Simulation summary

Ta2Co2AlSb [I-42d], (101) surface, ending in half a plane of Co over TaSb, Co and TaAl by r²SCAN → surface energy 2.49 J/m²
Ba2TaO3N [Cmcm], (100) surface, ending in BaO over TaON by r²SCAN → surface energy 0.45 J/m²
α-CsCl [Pm-3m], (321) surface, ending in CsCl over CsCl by r2SCAN+rVV10 → surface energy 0.29 J/m²
LiB6C [Amm2], (120) surface, ending in LiB over 2 B by r²SCAN → surface energy 3.17 J/m²
RbHgSbSe3 [P21/c], (010) surface, ending in Rb (out of RbSe) over half a plane of Hg, Se (out of RbSe) and 2 Se by r2SCAN+rVV10 → surface energy 0.51 J/m²
K$_2$Na(NH$_2$)$_3$ (112) [P4$_2$/m], top layer 2 H (out of NH$_4$), then half a layer of K, NH$_2$ (out of NH$_4$) and N by r²SCAN → surface energy 0.20 J/m²
bilayer calcium ruthenate (010) [P2/c], top layer 2 O, then O by r²SCAN → surface energy 1.14 J/m²
tetragonal yttrium oxyfluoride (100) [P4/nmm], top layer half a layer of YOF, then YOF by r²SCAN → surface energy 1.05 J/m²